Computed values

Co$_{4}$ScSb$_{2}$(100) [No. 136], 7.3 Å film by PBEsol+DMFT -> maximum long-time d-shell magnetic moment in the paramagnetic phase 1.320 μ_B, largest equal-time local magnetic moment of any d shell 1.730 μ_B, quasiparticle mass enhancement 1/Z 2.929
Rh$_{3}$GeBi$_{2}$(100) [No. 36], 5.8 Å film by r2SCAN meta-GGA -> average nearest-neighbour interatomic distance 2.526 angstrom, film thickness measured between the outermost atomic centers 4.104 angstrom, minimum interatomic distance 2.447 angstrom
Ge6Si5C3 [Cm], P substituting for C (next to 4 Ge), 1 in 6 by HSE06 hybrid DFT -> energy of substitution -1.3 eV
CrErO$_{4}$(001) [No. 88], 5.6 Å film by HSE06 hybrid DFT (remark: doubtful) -> calculated band gap 2.0 eV
Ga$_{2}$InSb$_{3}$ [No. 36] by r2SCAN meta-GGA -> enthalpy of formation -0.2 eV per atom
InAl3N4 [Amm2], neutral Al vacancy (site 1 of 2), 32-atom cell by GGA-PBEsol -> net μ$_{spin}$ per cell 1 μ_B, highest spin moment of any atom 0.441 μ_B
Bi$_{2}$Si$_{2}$O$_{7}$ [No. 12], Ge replacing Si, 1 in 6 by SCAN (remark: doubtful: it includes the strain energy of another functional's geometry) -> energy of substitution 3.9 eV
IrO$_{2}$, (100)-cut slab, about 9 Å thick, with Se for the outermost O by GGA-PBEsol -> electronic density of states near the Fermi level (within about 0.2 eV) 0.594 states/eV per atom
B11 TiAu [P4/nmm], Co substituting for Ti, 1 in 16 by DFT-LDA -> electronic density of states near the Fermi level (within about 0.4 eV) 0.746 states/eV per atom
Hg$_{2}$Rh [No. 123], neutral Hg on the Rh site, 24-atom cell by HSE06 hybrid DFT -> electronic density of states near the Fermi level (within about 0.4 eV) 0.293 states/eV per atom
Ta$_{2}$YLaO$_{8}$ [No. 5] by GGA-PBEsol -> compression modulus 154 GPa
Al$_{2}$GaPt$_{4}$Y [No. 166], neutral Ga vacancy, 32-atom cell by r²SCAN+D3(BJ)-ATM -> electronic density of states near the Fermi level (within about 0.4 eV) 0.315 states/eV per atom